DFT results

vdW-DF3-opt1 gives Rh4Pd (Immm) (remark: doubtful: it includes the strain energy of another functional's geometry) a formation enthalpy of 0.05 eV atom⁻¹.
rev-vdW-DF2 predicts that a sheet of WReTe4 (P-1) (1 layer) has a formation enthalpy of 0.04 eV atom⁻¹.
rev-vdW-DF2 predicts that CdSnSeTe (R3m, No. 160) has a formation enthalpy of -0.21 eV atom⁻¹.
DFT-HSE06 gives Ca4Mg2CoRh3 (C2) (remark: doubtful) a formation enthalpy of -0.38 eV atom⁻¹.
DFT-HSE06 gives La4CuO7 (C2/m) a formation enthalpy of -3.02 eV atom⁻¹.
PBEsol+D3(BJ) gives ordered Sn0.5Si2.5N4 (Pm, No. 6) a formation enthalpy of -1.12 eV atom⁻¹.
DFT-r2SCAN gives CrIr3 (P63/mmc, No. 194) a formation enthalpy of -0.21 eV atom⁻¹.
DFT-HSE06 gives La2YLuO6 (P21/c, No. 14) a formation enthalpy of -3.61 eV atom⁻¹.
mBEEF predicts that PbGe2Br6 (C2/m) (remark: doubtful: it includes the strain energy of another functional's geometry) has a formation enthalpy of -0.75 eV atom⁻¹.
DFT-r2SCAN gives Sr2SbBr (I41/amd, No. 141) a formation enthalpy of -1.79 eV atom⁻¹.
DFT-HSE06 gives Cd4O2SeS (I-4, No. 82) a formation enthalpy of -0.84 eV atom⁻¹.
rVV10 predicts that Pt4S3Se5 (Pm) has a formation enthalpy of -0.39 eV atom⁻¹.
rev-vdW-DF2 gives Y6S3Te2Se4 (P1, No. 1) a formation enthalpy of -1.85 eV atom⁻¹.
PET-MAD-S 1.6+D3(BJ) (machine-learned potential) gives a sheet of MgBi2F12 (P-1) (1 layer) a formation enthalpy of -2.35 eV atom⁻¹.
AM05 gives Ti12Zn2AlGa (Fm-3) (remark: doubtful: it includes the strain energy of another functional's geometry) a formation enthalpy of -0.23 eV atom⁻¹.
mBEEF gives Ti3CAs (Cmcm, No. 63) (remark: doubtful: it includes the strain energy of another functional's geometry) a formation enthalpy of -1.00 eV atom⁻¹.